First-principles data

tetragonal Si3GeO8 (space group P-4) was studied in PET-OMAD-S+D3(BJ) (machine-learned potential), where its ΔE_mix vs. I-42d SiO2 and I-42d GeO2 equals 8.758 meV/atom.